First-principles data

compound  case  method  remark  isotropic ¹⁷⁷Hf hyperfine coupling a [MHz]  axial ¹⁷⁷Hf hyperfine coupling b (A∥ = a + 2b) [MHz]
m-hafnium dioxide  C atom occupying an O lattice site complexed with a Ta atom occupying a Hf lattice site, charge 0, spin 1/2, on the O site with 4 Hf at a mean 2.20 Å, about C1 symmetry, nucleus: Hf with 6 O at 2.03 to 2.29 Å and 1 C at 2.25 Å, 2.25 Å from the atom with the most spin  DD-PBE0 on HSE06 geometries  hardly checked against measurements for such a metal; this charge is never the stable one; the isotropic part lacks core polarization  33.1  4.91